## Hf$_3$N$_2$ (R$\bar{3}$c, No. 167), (10$\bar{1}$1)-oriented surface, 4.6 Å film
PBEsol results
calculated energy gap: 0.0 eV

## GaCuNb$_4$C$_2$ (P$\bar{6}$m2, No. 187), (11$\bar{2}$0)-oriented surface, 6.2 Å film
HSE12s results
calculated energy gap: 0.0 eV